First-principles data

## tetragonal InLiO (P4/mmm, #123), +1.6% biaxial strain in the (110) plane
PBE+D3(BJ) results
N(E) within ~0.2 eV of E_F: 0.142 states/eV per atom

## monoclinic ordered MgBr0.5Cl1.5 (C2/m, #12)
r2SCAN meta-GGA results
remark: doubtful: it includes the strain energy of another functional's geometry
E_form: -2.06 eV per atom

## orthorhombic ordered Mg0.4Cd0.6O (Imm2, #44), on the lattice of Mg2Zn3O5
DFT (PBEsol) results
remark: doubtful
orientationally averaged effective hole mass (harmonic average): 0.680 m₀

## orthorhombic InAl2As3 (Imm2, #44), on the lattice of InAl2P3
HSE06@PBE results
calculated energy band gap: 1.84 eV

## rhombohedral La5ScO9 (R3, #146)
SevenNet-l3i5+D3(BJ) (machine-learned potential) results
C44: 48.91 GPa
VRH Poisson's ratio: 0.350
longitudinal wave velocity of the polycrystalline aggregate: 4.510 km/s
transverse acoustic velocity v_T in polycrystalline form: 2.164 km/s
θ_D from elastic constants: 289.0 K

## trigonal ordered Ga0.5Al0.5N (P3m1, #156), P3m1 order with 38% unlike pairs
DFT (PBE) results
calculated energy band gap: 2.54 eV

## GaAl4P3As2 (Imm2), +3% biaxial strain in the (001) plane, other dimensions held
GFN1-xTB (tight binding) results
strain energy per atom: 16.83 meV atom⁻¹
average in-plane stress (tensile positive): 3.855 GPa

## rhombohedral CdPtCl6 (R-3, #148)
DFT (PBE) results
remark: without LO-TO splitting
highest optical phonon frequency at Γ: 326 1/cm

## cubic Ho5Mn3Ga2 (I213, #199)
DFT (PBE) results
E_form: -0.08 eV per atom

## monoclinic Au3Cu5Sn8 (Pm, #6), +1% uniaxial strain along [001]
DFT (PBEsol) results
V/N: 19.9 A^3/atom

## wurtzite beryllium telluride
DFT (PBE) results
calculated smallest valence-to-conduction band gap at the same k-point: 2.749 eV
experiment: BeTe (zinc blende, F-43m): smallest direct gap 4.1 eV (300 K, optical reflection)

## orthorhombic TiWAs2 (Imm2, #44), -0.5% biaxial strain in the (010) plane
optB88-vdW results
V/N: 16.8 A^3/atom